Simulation summary

Calculations on a Nb atom occupying a Zr lattice site (Nb_Zr) in ZrAu2Al in Fm-3m (1 of 8 replaced) with r2SCAN+rVV10 yield a substitution energy E_sub of 2.01 eV. With rev-vdW-DF2, we obtain for a Nb atom occupying a Zr lattice site (Nb_Zr) in ordered MgZr0.5Ti0.5N2 in P2/m (1 of 4 replaced) (remark: doubtful: it includes the strain energy of another functional's geometry) a substitution energy E_sub of 1.19 eV.